MgF₂(110) slab, reaction Mg* + 2 F* + CH3OH(g) → Mg vacancy + MgF(OCH3)(g) + HF(g) at a top Mg atom (originally bonded to 5 F), 1.58 nm² cell by RPBE//r²SCAN+rVV10 (remark: r2SCAN+rVV10 missed its lab check on which materials etch) → overall reaction energy, normalised to the number of atoms removed 5.08 eV
a Ga vacancy near the interface of Al2O3 on GaN(0001), 4.2 Å into the GaN from interface 2, the N face, (000-1), of GaN against Al2O3, at a site bonded to 4 N by HSE06 (remark: one site in one model; the defect moves or rebonds away from this site; this method missed its lab check) → isotropic 14N hyperfine parameter at the most spin-polarized atom in charge state +2 52.9 MHz